Computed values

r2SCAN run on Ti5Si3 (I4/mcm), (101) surface, ending in Ti over Si finished: workfunction = 3.66 eV [observed: Ti5Si3 (P63/mcm): work function 3.71 eV]
r2SCAN run on A15 trichromium silicide (110) surface, Si termination above Cr finished: workfunction = 4.84 eV [observed: Cr3Si (phase not stated): work function 3.23 eV (1400 K, thermionic emission)]
r2SCAN run on CaLaIr2Ga (Imm2), (011) surface, ending in Ir over La finished: workfunction = 3.10 eV
r2SCAN run on tantalum nitride Ta5N6 (P6_3/mcm, #193), (10-10) surface plane, TaN2 termination above Ta2N2 finished: workfunction = 4.04 eV
r2SCAN run on vanadium gallium carbide V6Ga2C (I4/mmm, #139), (001) surface plane, V termination above 2 Ga finished: workfunction = 3.80 eV
r2SCAN run on titanium molybdenum carbide TiMoC2 (R-3m, #166), (10-14) surface plane, TiMoC2 termination above TiMoC2 finished: workfunction = 3.88 eV
r2SCAN run on Ni3PtSi4 (P21/m), (100) surface, ending in 2 Si over 4 Ni finished: workfunction = 4.90 eV
r2SCAN run on intermetallic V12CoAl3 (010) surface (Pmmm, #47), V termination above V4Al2 finished: workfunction = 4.15 eV